* a-SiO2 functionalized with OH at 4.1 groups/nm², surface Si atom (bonded to 4 O, and to N of the adsorbate; 1.4 Å below the adsorbate-free surface's top heavy atom) beside intact adsorbed Zr(NMe2)4, adsorption density 0.69 nm⁻²: HSE06 ΔSCF on r²SCAN+rVV10 geometries (remark: its lab check passed, but had no case like this; one small patch, and a learned potential made the glass; the surface is metastable, as it has a lower form; at best metastable, as a reacted form is lower) Si 2p3/2 core-level binding energy (CLBE, from the surface's pre-adsorption vacuum level, aligned to one measured peak) 108.29 eV, Si 2p3/2 core-level shift with respect to the substrate line -0.62 eV
* 2×1-reconstructed Si(100) slab with both atoms of every dimer singly H-terminated, surface Si atom (bonded to H and 2 Si, and to Si of the adsorbate; 0.6 Å above the adsorbate-free surface's top heavy atom) beside reacted SiCl2 (inserted into a surface Si-Si bond), adsorption density 0.85 nm⁻²: r²SCAN ΔSCF on r²SCAN+rVV10 geometries (remark: its lab check passed, but had no case like this; other products may be lower) Si 2p3/2 core-level binding energy (CLBE, from the surface's pre-adsorption vacuum level, aligned to one measured peak) 104.02 eV, Si 2p3/2 core-level shift with respect to the substrate line 0.17 eV, ΔBE_initial(Si 2p3/2) vs. substrate peak -0.15 eV, final-state (screening) contribution to the Si 2p3/2 binding energy shift from the substrate line 0.32 eV